Within r2SCAN with HSE06's shift, 67.7SiO<sub>2</sub>-26.5TiO<sub>2</sub>-5.8Al<sub>2</sub>O<sub>3</sub> glass (mol%) (remark: a learned potential made the glass) is found to have a theoretical band gap energy by the Tauc method of 4.799 eV and a n at 633 nm of 1.624.
Within r2SCAN with HSE06's shift, 64.5SiO<sub>2</sub>-26.2MgO-9.3P<sub>2</sub>O<sub>5</sub> glass (mol%) (remark: a learned potential made the glass) is found to have a theoretical band gap energy by the Tauc method of 6.760 eV and a n at 633 nm of 1.517.
Within r2SCAN with HSE06's shift, Sb<sub>24</sub>As<sub>17</sub>Se<sub>51</sub>Te<sub>8</sub> glass (remark: a learned potential made the glass; this method failed a lab check: Tauc gap, between like materials) is found to have a theoretical band gap energy by the Tauc method of 1.248 eV.
71HfO<sub>2</sub>-29TiO<sub>2</sub> glass (mol%) was studied in r2SCAN with HSE06's shift (remark: a learned potential made the glass), where its theoretical band gap energy by the Tauc method equals 4.299 eV and its n at 633 nm equals 2.182.
55.8HfO<sub>2</sub>-21.2Al<sub>2</sub>O<sub>3</sub>-23ZrO<sub>2</sub> glass (mol%) was studied in r2SCAN with HSE06's shift (remark: a learned potential made the glass), where its theoretical band gap energy by the Tauc method equals 5.360 eV and its n at 633 nm equals 2.009.
Within r2SCAN with HSE06's shift, amorphous Al71Ge21Si8 oxide (remark: a learned potential made the glass) is found to have a theoretical band gap energy by the Tauc method of 4.899 eV and a n at 633 nm of 1.691.
90.1HfO<sub>2</sub>-9.9Nb<sub>2</sub>O<sub>5</sub> glass (mol%) was studied in r2SCAN with HSE06's shift (remark: a learned potential made the glass), where its theoretical band gap energy by the Tauc method equals 4.317 eV and its n at 633 nm equals 2.121.
Within r2SCAN with HSE06's shift, amorphous Ta66Bi21Si13 oxide (remark: a learned potential made the glass) is found to have a theoretical band gap energy by the Tauc method of 4.493 eV and a n at 633 nm of 2.088.
Within r2SCAN with HSE06's shift, 71.8SiO<sub>2</sub>-28.2Al<sub>2</sub>O<sub>3</sub> glass (mol%) (remark: a learned potential made the glass) is found to have a theoretical band gap energy by the Tauc method of 6.464 eV and a n at 633 nm of 1.535.
Si<sub>0.79</sub>Sr<sub>0.14</sub>Ba<sub>0.07</sub>O<sub>1.415</sub>N<sub>0.25</sub> glass was studied in r2SCAN with HSE06's shift (remark: a learned potential made the glass), where its theoretical band gap energy by the Tauc method equals 5.670 eV and its n at 633 nm equals 1.623.
Within r2SCAN with HSE06's shift, 54.9SiO<sub>2</sub>-9.9Al<sub>2</sub>O<sub>3</sub>-19.8SrO-15.4TiO<sub>2</sub> glass (mol%) (remark: a learned potential made the glass) is found to have a theoretical band gap energy by the Tauc method of 4.843 eV and a n at 633 nm of 1.663.
Ge<sub>32</sub>Sb<sub>27</sub>Te<sub>24</sub>Se<sub>17</sub> glass was studied in r2SCAN with HSE06's shift (remark: a learned potential made the glass; this method failed a lab check: Tauc gap, between like materials), where its theoretical band gap energy by the Tauc method equals 0.525 eV.
Al<sub>0.46</sub>B<sub>0.3</sub>Si<sub>0.24</sub>O<sub>0.879</sub>N<sub>0.494</sub> glass was studied in r2SCAN with HSE06's shift (remark: a learned potential made the glass), where its theoretical band gap energy by the Tauc method equals 5.155 eV and its n at 633 nm equals 1.725.
Within r2SCAN with HSE06's shift, amorphous Si51Al39Zr10 oxynitride with 39% N (remark: a learned potential made the glass) is found to have a theoretical band gap energy by the Tauc method of 4.055 eV and a n at 633 nm of 1.852.
Within r2SCAN with HSE06's shift, As<sub>21</sub>Ge<sub>17</sub>Te<sub>62</sub> glass (remark: a learned potential made the glass; this method failed a lab check: Tauc gap, between like materials) is found to have a theoretical band gap energy by the Tauc method of 0.639 eV.
Within r2SCAN with HSE06's shift, Si<sub>22</sub>Ge<sub>20</sub>Te<sub>58</sub> glass (remark: a learned potential made the glass; this method failed a lab check: Tauc gap, between like materials) is found to have a theoretical band gap energy by the Tauc method of 0.788 eV.
Within r2SCAN with HSE06's shift, amorphous La59Lu31Hf10 oxide (remark: a learned potential made the glass) is found to have a theoretical band gap energy by the Tauc method of 4.988 eV and a n at 633 nm of 2.052.
Within r2SCAN with HSE06's shift, Sb<sub>46</sub>Te<sub>54</sub> glass (remark: a learned potential made the glass; this method failed a lab check: Tauc gap, between like materials) is found to have a theoretical band gap energy by the Tauc method of 0.558 eV.
Within r2SCAN with HSE06's shift, As<sub>26</sub>Sb<sub>18</sub>Ge<sub>14</sub>Se<sub>42</sub> glass (remark: a learned potential made the glass; this method failed a lab check: Tauc gap, between like materials) is found to have a theoretical band gap energy by the Tauc method of 0.951 eV.
Within r2SCAN with HSE06's shift, Si<sub>0.88</sub>Al<sub>0.12</sub>O<sub>0.368</sub>N<sub>1.048</sub> glass (remark: a learned potential made the glass) is found to have a theoretical band gap energy by the Tauc method of 4.939 eV and a n at 633 nm of 1.908.
amorphous Ge22Te78 was studied in r2SCAN with HSE06's shift (remark: a learned potential made the glass; this method failed a lab check: Tauc gap, between like materials), where its theoretical band gap energy by the Tauc method equals 0.606 eV.
Within r2SCAN with HSE06's shift, 59TiO<sub>2</sub>-41PbO glass (mol%) (remark: a learned potential made the glass) is found to have a theoretical band gap energy by the Tauc method of 3.561 eV and a n at 633 nm of 2.393.
Within r2SCAN with HSE06's shift, 65TiO<sub>2</sub>-35ZrO<sub>2</sub> glass (mol%) (remark: a learned potential made the glass) is found to have a theoretical band gap energy by the Tauc method of 4.131 eV and a n at 633 nm of 2.351.
amorphous As33Se67 was studied in r2SCAN with HSE06's shift (remark: a learned potential made the glass; this method failed a lab check: Tauc gap, between like materials), where its theoretical band gap energy by the Tauc method equals 1.628 eV.
Within r2SCAN with HSE06's shift, 51.7ZrO<sub>2</sub>-12.4Y<sub>2</sub>O<sub>3</sub>-23.6HfO<sub>2</sub>-12.4SiO<sub>2</sub> glass (mol%) (remark: a learned potential made the glass) is found to have a theoretical band gap energy by the Tauc method of 5.256 eV and a n at 633 nm of 2.062.
Within r2SCAN with HSE06's shift, amorphous Ta86Zr14 oxide (remark: a learned potential made the glass) is found to have a theoretical band gap energy by the Tauc method of 4.705 eV and a n at 633 nm of 2.117.
Ge<sub>20</sub>As<sub>19</sub>Te<sub>61</sub> glass was studied in r2SCAN with HSE06's shift (remark: a learned potential made the glass; this method failed a lab check: Tauc gap, between like materials), where its theoretical band gap energy by the Tauc method equals 0.562 eV.
Si<sub>0.53</sub>Al<sub>0.26</sub>Ca<sub>0.21</sub>O<sub>0.955</sub>N<sub>0.47</sub> glass was studied in r2SCAN with HSE06's shift (remark: a learned potential made the glass), where its theoretical band gap energy by the Tauc method equals 5.490 eV and its n at 633 nm equals 1.743.
77SiO<sub>2</sub>-12ZrO<sub>2</sub>-11TiO<sub>2</sub> glass (mol%) was studied in r2SCAN with HSE06's shift (remark: a learned potential made the glass), where its theoretical band gap energy by the Tauc method equals 5.106 eV and its n at 633 nm equals 1.603.
Within r2SCAN with HSE06's shift, Si<sub>0.72</sub>Y<sub>0.28</sub>O<sub>0.892</sub>N<sub>0.646</sub> glass (remark: a learned potential made the glass) is found to have a theoretical band gap energy by the Tauc method of 4.858 eV and a n at 633 nm of 1.866.
Within r2SCAN with HSE06's shift, amorphous Sb14Ge13Te73 (remark: a learned potential made the glass; this method failed a lab check: Tauc gap, between like materials) is found to have a theoretical band gap energy by the Tauc method of 0.518 eV.
amorphous Si61Al30Zr9 oxynitride with 51% N was studied in r2SCAN with HSE06's shift (remark: a learned potential made the glass), where its theoretical band gap energy by the Tauc method equals 4.042 eV and its n at 633 nm equals 1.891.